[DFT-HSE06] monoclinic ordered Ga1.5Al0.5NP (No. 6): calculated min. direct gap = 1.171 eV, median optical transition energy = 6.238 eV
[SG4] rhombohedral Zn5Pb2S5Se2 (No. 160): calculated min. direct gap = 1.143 eV
[DFT-HSE06] rhombohedral MoAl6O12 (No. 148): calculated min. direct gap = 3.810 eV
[DFT (LDA)] orthorhombic B7N3P3As (No. 44): calculated min. direct gap = 0.412 eV